We ran rev-vdW-DF2 on N(CH₃)₂ adsorbed on the N-terminated (101̄1) surface of ε-TaN and found that its shortest bond from adsorbate N to surface Ta is 2.02 Å, its longest C-H bond length within the adsorbate is 1.11 Å and its longest C-N bond length within the adsorbate is 1.47 Å.